Computed values

With r2SCAN on HSE06 geometries, we obtain for the (Mg<sub>Zn</sub>–V<sub>Zn</sub>) defect complex in zinc(II) oxide (ZnO) (charge -1, spin 1/2, about Cs symmetry, nucleus: Zn with 4 O at 1.93 to 2.00 Å, 2.0 Å from the atom with the most spin, mean of 2 alike) (remark: the isotropic part lacks core polarization) an a<sub>iso</sub>(⁶⁷Zn) of -17.7 MHz and an axial hyperfine parameter b(⁶⁷Zn) (where A∥ = a + 2b) of -1.89 MHz.